Calculated properties

| formula | symmetry | system | measured | theory | remark | result |
|---|---|---|---|---|---|---|
| Zn3Mg2STe4 | R3m | - | - | optPBE-vdW | - | hole conductivity effective mass (directional harmonic mean) 0.277 m_0 |
| VB4 | Immm | - | - | TM | doubtful: it includes the strain energy of another functional's geometry | formation energy from the elements -0.33 eV/atom |
| ZnAu6Ti | P4/mmm | - | - | HSE06 | doubtful: it relaxed to a cell whose proportions differ from the given one's by over 8% | formation energy from the elements -0.16 eV/atom |
| In2CaTe4 | I422 | - | - | HSE06 | - | theoretical min. direct gap 1.696 eV; hole conductivity effective mass (directional harmonic mean) 0.275 m_0 |
| ReTe2Cl12 | P-1 | [001] axis strained uniaxially by +2.4% | - | r²SCAN+rVV10 | - | theoretical Eg 1.35 eV |
| tetragonal pentaerythritol (C5H12O4) | - | pressurized to 6 GPa | - | PBEsol+D3(BJ) | - | theoretical min. direct gap 5.349 eV |
| UNa2O4 | Pbam | [010]–[100] shear strain: +1.5% | - | PET-OMat-S+D3(BJ) (machine-learned potential) | - | elastic strain energy 0.293 meV per atom; shear stress component 0.457 GPa |
| Zn2HgCdTe4 | Pm | biaxially strained by -1.2% in the (001) plane | - | r2SCAN | - | average volume per atom 31.5 Å3/atom |
| GaRh2Sc | Cmcm | - | - | PBEsol | without LO-TO splitting | top zone-centre optical mode 278 1/cm |
| GeS | Imm2 | - | GeS (phase not stated): band gap 1.65 eV (indirect, bulk) | r²SCAN+rVV10 | doubtful: it relaxed to a cell whose proportions differ from the given one's by over 8% | theoretical Eg 0.37 eV |
| SnIn2MnO6 | R3 | biaxially strained by -1.5% in the (10-10) plane | - | r2SCAN | - | density of states within about 0.2 eV of the Fermi energy 0.107 states/eV per atom; spin polarization near the Fermi level 99.24 %; largest single-site spin moment (m_max) 4.518 Bohr magnetons; elastic strain energy 4.497 meV per atom; ⟨σ∥⟩ (tension positive) -3.640 GPa |
| Hf2ZrSiSe8 | P-42m | - | - | SevenNet-0 (machine-learned potential) | without LO-TO splitting | top zone-centre optical mode 369 1/cm |